CGe$_{3}$Si$_{8}$ (space group P3m1) by PET-OMAD-S (machine-learned potential) => formation energy per atom 0.17 eV/atom
CaS$_{2}$ (calcium disulfide) (space group Immm) by r²SCAN+D3(BJ) => formation energy per atom -1.59 eV/atom
ZnPb$_{3}$Se$_{2}$Te$_{2}$ (space group R$\bar{3}$m) by DFT-PBEsol => formation energy per atom -0.36 eV/atom
AgMn2InTe4 (space group I-42m) by SevenNet-l3i5 (machine-learned potential) => formation energy per atom -0.22 eV/atom
CdTlSbTe (space group R3m) by DFT-r2SCAN => formation energy per atom -0.21 eV/atom
Ga$_{4}$NPAs$_{2}$ (space group P$\bar{4}$2m) by DFT-HSE06 => formation energy per atom -0.29 eV/atom
rock-salt aluminum arsenide by RPA@r²SCAN => formation energy per atom -0.31 eV/atom [lab value: AlAs (cubic, F-43m): formation enthalpy = -116.3 kJ/mol (298 K)]
Hf2ZrInC (space group P4/mmm) by rev-vdW-DF2 (remark: doubtful: it includes the strain energy of another functional's geometry) => formation energy per atom -0.56 eV/atom
In$_{2}$ScYN$_{4}$ (space group P2/m) by WC (remark: doubtful: it includes the strain energy of another functional's geometry) => formation energy per atom -0.88 eV/atom
RhPt5 (space group C2/m) by DFT-r2SCAN => formation energy per atom 0.00 eV/atom
CuNiSr$_{2}$ (space group Amm2) by DFT-HSE06 => formation energy per atom 0.00 eV/atom
MgCd2ZnSe4 (space group R3m) by r²SCAN+D4 (remark: doubtful: it includes the strain energy of another functional's geometry) => formation energy per atom -0.93 eV/atom
AuInSc$_{2}$O$_{6}$ (space group P$\bar{1}$) by RPA@r²SCAN => formation energy per atom -2.39 eV/atom
ordered TaW$_{0.5}$Mo$_{0.5}$As$_{2}$ (space group Amm2) by rev-vdW-DF2 (remark: doubtful: it includes the strain energy of another functional's geometry) => formation energy per atom -0.23 eV/atom
FrLuS2 (space group P63/mmc) by PET-MAD-S 1.6+D3(BJ) (machine-learned potential) => formation energy per atom -2.07 eV/atom
WIr (space group I41/amd) by DFT-r2SCAN => formation energy per atom -0.13 eV/atom
Ti$_{3}$VC$_{4}$ (space group I4/mmm) by DFT-HSE06 => formation energy per atom -0.91 eV/atom
SnInAgMg (space group P3m1) by DFT (LDA) => formation energy per atom -0.04 eV/atom
Zr$_{2}$As (space group P4/nmm) by DFT-PBEsol => formation energy per atom -0.95 eV/atom
GaAl$_{2}$Sc$_{3}$N$_{6}$ (space group P3m1) by PET-MAD-S 1.6+D3(BJ) (machine-learned potential) => formation energy per atom -1.59 eV/atom
Cu$_{7}$Rh (space group P4/mmm) by r²SCAN+SOC => formation energy per atom 0.01 eV/atom
ordered Ta$_{0.5}$Nb$_{0.5}$Cr$_{2}$C$_{2}$N (space group Imm2) by DFT-r2SCAN => formation energy per atom -0.27 eV/atom
YZn2Ga2 (space group I4/mmm) by DFT-PBEsol => formation energy per atom -0.45 eV/atom
ordered In$_{0.4}$Ga$_{0.4}$Al$_{0.2}$P (space group I$\bar{4}$m2) by SCAN+rVV10 => formation energy per atom -0.43 eV/atom